Computed values

formula, space group, case, experiment, theory, remark, result
Zr3NbS8, R-3m, "neutral S vacancy (next to 3 Zr), 24-atom cell, from the pure elements", -, r2SCAN+rVV10, doubtful: it includes the strain energy of another functional's geometry, E_f 4.10 eV
YTiGe, I4/mmm, "neutral Ti antisite on the Y site, 30 atoms per supercell, pure elements as reference", -, r2SCAN+D3(BJ)-ATM, doubtful: it includes the strain energy of another functional's geometry, E_f 1.23 eV
AgAlTe2, I-42d, -, band gap 2.27 eV, DFT-HSE06, -, calculated E_g 2.07 eV
FeAl2Cd4, C2/m, -, -, mBEEF, -, average DOS within approximately ±0.4 eV of the Fermi level 0.369 states/eV per atom; near-E_F spin polarization -25.29 %; max. atomic spin moment m_s 2.102 μB
tetragonal Nb4N3, -, "Cr replacing Nb (5-fold site), 1-in-20 replacement", -, DFT-HSE06, -, energy of substitution 1.26 eV
RbK4F5, C2/m, "(100) surface plane, 11.0 Å thin film", -, DFT (LDA), -, ionization potential (IP) 5.47 eV
BeCd3S4, I-42m, "(100) surface plane, 8.4 Å thin film", -, DFT-r2SCAN, -, electron affinity 5.33 eV
In5AlAs4Sb2, P3m1, "Pb replacing In (site 2 of 5), 1-in-15 replacement", -, r2SCAN+SOC, doubtful: it includes the strain energy of another functional's geometry, energy of substitution 1.38 eV
Fe3Co4Ge2, P-3m1, "(0001) surface plane, 7.4 Å thin film", -, PET-OMat-S (machine-learned potential), -, surface energy 2.18 J m-2
Hf3Ti2Se8Te2, -, "S replacing Se (site 1 of 8) in a sheet, 1-in-16 replacement", -, optPBE-vdW, -, electron work function 5.31 eV
Sr2PdZn, R3m, "neutral Pd antisite on the Zn site, 28 atoms per supercell, pure elements as reference", -, DFT-r2SCAN, -, E_f -0.39 eV
Cs2AuH5, I4mm, "(100) surface plane, 6.2 Å thin film", -, WC, -, ionization potential (IP) 3.13 eV
NbS2, R3m, "sheet, 2 layers", -, r2SCAN+D3(BJ), -, electron work function 5.45 eV
Li2CdTl, F-43m, "(110) surface, 7.1 Å film", -, DFT-PBEsol, -, electron work function 3.97 eV
alpha-tantalum hemicarbide, P-3m1, "Cl replacing C, dopant: Cl, 11.1%", -, r2SCAN+D3(BJ)-ATM, -, average DOS within approximately ±0.4 eV of the Fermi level 0.358 states/eV per atom
CaY2As2, P4/mbm, "(100) surface plane, 3.9 Å thin film", -, DFT-PBEsol, -, surface energy 1.47 J m-2